[r²SCAN] rhombohedral Ti₅Si (R32), isolated Au impurity (remark: it replaces Si): solution energy at the solubility limit = 0.39 eV, solute misfit volume = 5.2 Å³ per solute atom
[r²SCAN] hexagonal MoN (P6₃/mmc), dilute vanadium dopant on a Mo site: solution energy at the solubility limit = -0.35 eV, solute misfit volume = -3.2 Å³ per solute atom
[r²SCAN] orthorhombic PtGe₂ (Pnnm), isolated As impurity (remark: it replaces Ge): solution energy at the solubility limit = 0.17 eV, solute misfit volume = 0.1 Å³ per solute atom
[r²SCAN] orthorhombic SrRuO₃ (Pnma), isolated Ta impurity (remark: it replaces Ru): solution energy at the solubility limit = 0.00 eV, solute misfit volume = 4.3 Å³ per solute atom
[r²SCAN] tetragonal SmIr₂Si₂ (I4/mmm), isolated Sb impurity (remark: it replaces Si): solution energy at the solubility limit = 1.21 eV, solute misfit volume = 9.2 Å³ per solute atom
[r²SCAN] L12 Pt₃Ag (Pm-3m), isolated Pd impurity (remark: it replaces Ag): solution energy at the solubility limit = -0.29 eV, solute misfit volume = -1.9 Å³ per solute atom
[r²SCAN] SrCo2Ge2 (I4/mmm), dilute Ba solute (remark: it replaces Sr): solution energy at the solubility limit = 0.52 eV, solute misfit volume = 9.0 Å³ per solute atom
[r²SCAN] NiRhP (P4/nmm), dilute Se solute (remark: it replaces P): solution energy at the solubility limit = 1.18 eV, solute misfit volume = 5.4 Å³ per solute atom
[r²SCAN] auricupride (Cu₃Au), isolated Si impurity (remark: it replaces Au): solution energy at the solubility limit = 0.49 eV, solute misfit volume = -4.6 Å³ per solute atom
[r²SCAN] orthorhombic ErPdAs (Pnma), isolated Sn impurity (remark: it replaces As): solution energy at the solubility limit = 1.61 eV, solute misfit volume = 9.0 Å³ per solute atom
[r²SCAN] orthorhombic Sr₂Cu₂O₅ (Pbam), isolated Al impurity (remark: it replaces Cu): solution energy at the solubility limit = 0.45 eV, solute misfit volume = 2.1 Å³ per solute atom
[r²SCAN] orthorhombic LaNiSn (Pnma), isolated In impurity (remark: it replaces Sn): solution energy at the solubility limit = 0.23 eV, solute misfit volume = -0.1 Å³ per solute atom
[r²SCAN] oP10-CrB₄, isolated Cu impurity (remark: it replaces Cr): solution energy at the solubility limit = 2.77 eV, solute misfit volume = 1.5 Å³ per solute atom
[r²SCAN] Heusler Co₂MnSi, isolated V impurity (remark: it replaces Mn): solution energy at the solubility limit = -0.11 eV, solute misfit volume = 2.2 Å³ per solute atom, magnetic moment m of the solute = -0.2 μB
[r²SCAN] cubic Ti₃TaN₄ (Pm-3m), isolated Fe impurity (remark: it replaces Ta): solution energy at the solubility limit = 0.29 eV, solute misfit volume = -2.0 Å³ per solute atom, magnetic moment m of the solute = 3.2 μB
[r²SCAN] B20 MnSi (P213), dilute Ga solute (remark: it replaces Si): solution energy at the solubility limit = 0.53 eV, solute misfit volume = 4.3 Å³ per solute atom